formula & symmetry & case & theory & remark & result \\
\hline
MgCd2Te3 & P3m1 & Sb substituting for Te (site 5 of 6), 1 in 18 & MS1 & doubtful: it includes the strain energy of another functional's geometry & substitutional energy 2.37 eV \\
Ir$_{7}$Rh$_{2}$ & P$\bar{3}$1m & - & PET-MAD-S 1.6 (machine-learned potential) & - & elastic constant C$_{44}$ 165.7 GPa; Voigt-Reuss-Hill Poisson ratio ν$_{VRH}$ 0.232; longitudinal sound speed in the polycrystalline material 5.066 km/s; polycrystalline transverse sound velocity 2.993 km/s; Debye temperature from elastic wave velocities 408.1 K \\
YSc$_{2}$InN$_{4}$ & Pmmm & Ga atom occupying an In lattice site (Ga$_\text{In}$), 1/4 substitution & LAK & doubtful: it includes the strain energy of another functional's geometry & substitutional energy -0.12 eV \\
RbK₂IrH₆ & Fm3̄m & neutral missing H atom, supercell size: 30 atoms & BEEF-vdW & - & calculated E$_{LUMO}$ − E$_{HOMO}$ 0.336 eV \\
ordered Mg$_{2}$IrGe$_{0.5}$Si$_{0.5}$ & P$\bar{6}$m2 & (11$\bar{2}$0) facet, 6.3 Å thick film & r²SCAN+SOC & doubtful: it includes the strain energy of another functional's geometry & γ$_{surf}$ 1.37 J/m² \\
Ti$_{3}$Te & Pm$\bar{3}$n & neutral Te vacancy (V$_\text{Te}$), simulation box of 32 atoms & SOGGA & - & D(E) averaged from about 0.4 eV below to about 0.4 eV above E$_{F}$ 1.440 states/eV per atom \\
Ag$_{2}$CrGaF$_{8}$ & Cmmm & neutral F vacancy (V$_\text{F}$) (next to 1 Ga), simulation box of 24 atoms & r2SCAN & doubtful: a label or description may not fit the structure that was computed & avg. 1NN radial relaxation around the defect (+ outward, − inward) 0.004 angstrom \\
Hf6C5O & C2/m & (010) surface, 9.8 Å film & r2SCAN & - & ⟨d$_{NN}$⟩ 2.191 angstrom; vertical distance between the film's topmost and bottommost nuclei 8.025 angstrom; minimum interatomic distance 2.153 angstrom \\
CaB$_{2}$GeO$_{6}$ & R$\bar{3}$ & Cr atom occupying a Ge lattice site (Cr$_\text{Ge}$), 1/4 substitution & HSE06 & - & lattice parameter a 4.709 angstrom; length of lattice vector c 15.69 angstrom; ⟨d$_{NN}$⟩ (dopant site, 6-fold coordination) 1.904 angstrom; volume change per atom 0.147 % \\
V3W3N4 & P4mm & (110) surface, 6.1 Å film & rev-vdW-DF2 & - & calculated bandgap energy 0.00 eV \\
VGeO$_{4}$ & I4$_{1}$md & - & SCAN & - & photon energy at which the absorption coefficient reaches 10 μm⁻¹ 2.306 eV; 589 nm reflectivity 25.80 %; refractive index at 589 nm 3.050; 589 nm extinction coefficient 0.203; refractive index at 193 nm 2.313; 193 nm extinction coefficient 1.256 \\
ordered Ba$_{0.5}$Ca$_{0.5}$Ni$_{2}$Ge & P$\bar{6}$m2 & (11$\bar{2}$0) facet, 10.2 Å thick film & BLYP & - & work function 2.90 eV \\
Rh$_{4}$Sn$_{3}$Sb & Pm & neutral B in an interstitial position (B$_\text{i}$), 32 atoms per supercell, pure elements as reference & r²SCAN+SOC & doubtful: it includes the strain energy of another functional's geometry & E$_{form}$ 0.67 eV \\
Cd$_{2}$Zn$_{4}$SSe$_{5}$ & Cm & - & r2SCAN & - & ΔE$_{f}$ -0.81 eV per atom \\
W2CoPt4Cu & P4/mmm & neutral W-on-Cu antisite, 32-atom cell, from the pure elements & r2SCAN & - & E$_{form}$ -1.52 eV \\
Hf$_{4}$TiCN$_{4}$ & I4/m & neutral Hf vacancy (V$_\text{Hf}$), simulation box of 30 atoms & PBEsol & - & D(E) averaged from about 0.4 eV below to about 0.4 eV above E$_{F}$ 0.249 states/eV per atom \\